Calculations on one fluorine atom captured by a single vacancy in cubic Pd (Fm$\bar{3}$m) with PBEsol on rescaled r²SCAN geometries (remark: not checked against measurements; run without spin, though r2SCAN would give the crystal moments) yield a base-10 logarithm of the number of vacancies per host atom needed to bind half of the fluorine atoms at 100 °C of -39.4, a base-10 logarithm of the number of vacancies per host atom needed to bind half of the fluorine atoms at 400 °C of -22.8 and a base-10 logarithm of the number of vacancies per host atom needed to bind half of the fluorine atoms at 800 °C of -15.1.
With RPBE on rescaled r²SCAN geometries, we obtain for the V_Ti–F complex in hexagonal titanium boride TiB$_2$ (P6/mmm) (remark: not checked against measurements) a base-10 logarithm of the number of vacancies per host atom needed to bind half of the fluorine atoms at 100 °C of -42.9, a base-10 logarithm of the number of vacancies per host atom needed to bind half of the fluorine atoms at 400 °C of -24.3 and a base-10 logarithm of the number of vacancies per host atom needed to bind half of the fluorine atoms at 800 °C of -15.8.
With DFT-r2SCAN, we obtain for F trapped at a vacancy in Nb (Im-3m) (remark: not checked against measurements) a base-10 logarithm of the number of vacancies per host atom needed to bind half of the fluorine atoms at 100 °C of -22.4, a base-10 logarithm of the number of vacancies per host atom needed to bind half of the fluorine atoms at 400 °C of -12.6 and a base-10 logarithm of the number of vacancies per host atom needed to bind half of the fluorine atoms at 800 °C of -8.1.
Calculations on F trapped at a vacancy of Pt in PtAl2 (Fm-3m) with PBEsol on rescaled r²SCAN geometries (remark: not checked against measurements; the lowest interstitial has a host atom off its site, which may take a high barrier to reach; in the undisturbed crystal it would dissolve less, bind to vacancies more strongly and perhaps move faster) yield a base-10 logarithm of the number of vacancies per host atom needed to bind half of the fluorine atoms at 100 °C of -21.5, a base-10 logarithm of the number of vacancies per host atom needed to bind half of the fluorine atoms at 400 °C of -12.0 and a base-10 logarithm of the number of vacancies per host atom needed to bind half of the fluorine atoms at 800 °C of -7.6.